{"formula": "theta-Al2O3", "sg": "#12", "case": "substitutional C impurity at the O site, Wyckoff site 4i, x = 0.5, y = 0, z = 0.76", "xc": "DFT-HSE06", "remark": "further charges may be stable", "transition level above valence band (0/-1) [eV]": 3.97, "transition level below conduction band (0/-1) [eV]": 2.61, "transition level above valence band (-1/-2) [eV]": 5.70, "transition level below conduction band (-1/-2) [eV]": 0.88}
{"formula": "(001)-oriented tetragonal TaW surface", "sg": "#129", "case": "Ta termination above W", "xc": "DFT-r2SCAN", "tensile surface stress averaged over directions [N/m]": 2.7}
{"formula": "monoclinic HfO2", "case": "substitutional Si impurity at the Hf site next to a Hf vacancy", "xc": "PBE0", "remark": "the host may rearrange around Si_Hf–v_Hf(0); Si_Hf–v_Hf can rearrange into a lower defect", "transition level above valence band (0/-3) [eV]": 2.09}
{"formula": "(10-1)-oriented monoclinic Y2GeO5 surface", "sg": "#15", "case": "O termination above O and Y, from the bulk band edges", "xc": "DFT-r2SCAN", "electron affinity [eV]": 2.5}
{"formula": "orthorhombic ZnBe2S3", "sg": "#43", "case": "Be self-interstitial", "xc": "r2SCAN with HSE06 band edges", "transition level above valence band (+2/+1) [eV]": 3.23, "transition level below conduction band (+2/+1) [eV]": 0.87, "transition level above valence band (+1/0) [eV]": 3.44, "transition level below conduction band (+1/0) [eV]": 0.66, "transition level above valence band (0/-1) [eV]": 3.57, "transition level below conduction band (0/-1) [eV]": 0.53}
{"formula": "4H-SiC", "sg": "#186", "case": "substitutional Ge impurity at the C site, 2b site (1/3, 2/3, 0.44)", "xc": "DFT-HSE06", "emission width at 300 K (electron capture at charge +1) [eV]": 0.40}
{"formula": "In2Te3", "sg": "I41md", "case": "Mg on In's site, in the growth that favours it most", "xc": "r2SCAN+rVV10 with HSE06 band edges", "remark": "further charges may be stable", "formation energy with Fermi level in mid gap [eV]": 0.44}
{"formula": "Sr2SiO4", "sg": "Fddd", "case": "(011) surface, ending in Sr over O, from the bulk band edges", "xc": "DFT-HSE06", "electron affinity [eV]": 0.8}
{"formula": "ternary skutterudite Rh2Ge3Se3", "sg": "R-3", "case": "I on Se's site, site 18f at 0.02 0.19 0.33", "xc": "r2SCAN with HSE06 band edges", "transition level above valence band (+1/0) [eV]": 0.93, "transition level below conduction band (+1/0) [eV]": 0.04}
{"formula": "LaNi0.5Fe0.5O3", "sg": "#167", "case": "random-alloy phase", "xc": "r2SCAN+U", "remark": "The cell didn't keep the structure that is given, since the atoms of one kind of site moved 0.15 Å together, so its values are those of a distorted form; One of its two starts of the spins gave no result, and may have been far lower, so its energies are only upper limits", "mean lengths of the given structures bonds (Ni–O) [Å]": 1.98, "mean lengths of the given structures bonds (Fe–O) [Å]": 1.97}
{"formula": "(20-1)-oriented monoclinic Tb3Si2S8I surface", "sg": "#15", "case": "S termination above S and S", "xc": "DFT-r2SCAN", "outer atoms move out from slab middle (S) [Å]": -0.02}
{"formula": "(110)-oriented fluorite-type CoSi2 surface", "sg": "#225", "case": "a half layer of CoSi2 termination above CoSi2", "xc": "DFT-r2SCAN", "tensile surface stress averaged over directions [N/m]": 1.3}
{"formula": "Si", "case": "As migration by the interstitial mechanism, diamond-cubic, charge +1", "xc": "RPA+ on r2SCAN's orbitals", "remark": "In r2SCAN a form with the displaced host atom further from the guest, or the host further rearranged, lies up to 0.1 eV below the lowest compact form; In this method r2SCAN's two structures are level within 0.03 eV, so they probably aren't its own minimum and saddle, and its own barrier may be higher", "migration barrier (in all three dimensions) [eV]": 0.00}
{"formula": "GaAs", "case": "substitutional Cu impurity at the Ga site next to a substitutional Si impurity at the Ga site", "xc": "DFT-HSE06", "binding energy (positive if they attract) (Fermi level at the valence band's top) [eV]": 0.21, "binding energy (positive if they attract) (Fermi level at mid-gap) [eV]": 0.61, "binding energy (positive if they attract) (Fermi level at the conduction band's bottom) [eV]": 0.61, "binding energy (positive if they attract) (between neutral defects) [eV]": 1.56}
{"formula": "ZrIr0.75Mn0.25Ge", "sg": "Pnma", "case": "random alloy", "xc": "DFT-r2SCAN", "mixing energy [meV/atom]": 5.5, "interaction parameter [eV per shared site]": 0.088, "density [g/cm³]": 10.6, "volume above Vegard's law [%]": -0.3}
{"formula": "monoclinic ZrO2", "case": "substitutional La impurity at the Zr site next to a substitutional Ti impurity at the Zr site", "xc": "DFT-r2SCAN", "lowest energy found relative to the nearest pair (charge -1, 4.56 Å apart) [eV]": 0.34}
{"formula": "(0001)-oriented rhombohedral Rb4Au7Sn2 surface", "sg": "#166", "case": "Rb termination above Sn", "xc": "DFT-r2SCAN", "tensile surface stress averaged over directions [N/m]": 0.8}
{"formula": "1T-ZrS2", "case": "interstitial Li", "xc": "DFT-HSE06", "transition level above valence band (+1/0) [eV]": 1.69, "transition level below conduction band (+1/0) [eV]": 0.02}
{"formula": "Ag2ZnSnS4", "sg": "I-42m", "case": "Sb on Sn's site", "xc": "r2SCAN with HSE06 band edges", "emission width at 300 K (hole capture at charge 0) [eV]": 0.34}
{"formula": "HgZnSe2", "sg": "Pna21", "case": "Li on Zn's site", "xc": "r2SCAN+rVV10 with HSE06 band edges", "transition level above valence band (0/-1) [eV]": 0.05, "transition level below conduction band (0/-1) [eV]": 1.02}
{"formula": "Ba5Bi3", "sg": "P63/mcm", "case": "(10-11) surface, ending in half a plane of Ba over Bi, Ba, BaBi, Ba, Bi, 2 Ba and Bi, from the bulk band edges", "xc": "r2SCAN+rVV10", "electron affinity [eV]": 2.7}
{"formula": "(011)-oriented orthorhombic Mo2NiB2 surface", "sg": "#71", "case": "MoB termination above MoB", "xc": "DFT-r2SCAN", "work function [eV]": 4.0}
{"formula": "MgO", "case": "substitutional F impurity at the O site next to a substitutional N impurity at the O site", "xc": "PBE0", "binding energy (positive if they attract) (F_O(+1) + N_O(+1) → F_O–N_O(+2)) [eV]": -0.38, "binding energy (positive if they attract) (F_O(+1) + N_O(0) → F_O–N_O(+1)) [eV]": 0.08, "binding energy (positive if they attract) (F_O(+1) + N_O(-1) → F_O–N_O(0)) [eV]": 0.54}
{"formula": "(100)-oriented orthorhombic Ba2ZnS3 surface", "sg": "#62", "case": "Zn termination above S, from the bulk band edges", "xc": "DFT-HSE06", "ionization potential [eV]": 5.5}
{"formula": "Al3.778Rh0.222C3", "sg": "#166", "case": "random-alloy phase", "xc": "DFT-r2SCAN", "remark": "Its Rh was calculated without spin, though such an ion may have a moment. In our three tests the state with spin was the lower, so these values may be a wrong state's", "mean nearest neighbour distances (Al–C) [Å]": 2.06, "mean nearest neighbour distances (Rh–C) [Å]": 2.15}
{"formula": "(01-12)-oriented rhombohedral Ba2Cu2IrO6 surface", "sg": "#166", "case": "BaO termination above Cu", "xc": "DFT-r2SCAN", "moment within spheres of topmost atoms (Ir) [μB]": 0.64}
{"formula": "orthorhombic Er2HfS5", "sg": "#62", "case": "substitutional N impurity at the S site, 8d: 0.1, 0.04, 0.66", "xc": "r2SCAN with HSE06 band edges", "unpaired electrons (charge +1)": 0.00, "unpaired electrons (charge 0)": 1, "unpaired electrons (charge -1)": 0.00}
{"formula": "cubic ordered Mg0.25Zn0.75Se", "sg": "#215", "case": "substitutional Al impurity at the Mg site, at the chemical potential limit most favorable to the defect", "xc": "r2SCAN with HSE06 band edges", "formation energy with Fermi level in mid gap [eV]": -0.52}
{"formula": "HfSnS3", "sg": "Pnma", "case": "S vacancy, site 4c at 0.27 0.25 0.22", "xc": "DFT-HSE06", "remark": "further charges may be stable", "transition level above valence band (+2/+1) [eV]": 0.80, "transition level below conduction band (+2/+1) [eV]": 0.87, "transition level above valence band (+1/0) [eV]": 1.03, "transition level below conduction band (+1/0) [eV]": 0.64}
{"formula": "GaAlN2", "sg": "I-42d", "case": "N on Ga's site", "xc": "DFT-HSE06", "transition level above valence band (+2/+1) [eV]": 1.10, "transition level below conduction band (+2/+1) [eV]": 3.14, "transition level above valence band (+1/0) [eV]": 2.08, "transition level below conduction band (+1/0) [eV]": 2.15, "transition level above valence band (0/-1) [eV]": 2.55, "transition level below conduction band (0/-1) [eV]": 1.68}
{"formula": "(110)-oriented tetragonal Cd2OSe surface", "sg": "#122", "case": "Cd termination above OSe", "xc": "DFT-r2SCAN", "outer atoms move out from slab middle (Cd) [Å]": -0.48}
{"formula": "monoclinic RhAs2", "sg": "#14", "case": "substitutional O impurity at the As site, reduced coordinates (0.16, 0.13, 0.82), position 4e", "xc": "DD-RSH-CAM", "transition level above valence band (0/-1) [eV]": 0.00, "transition level below conduction band (0/-1) [eV]": 0.50}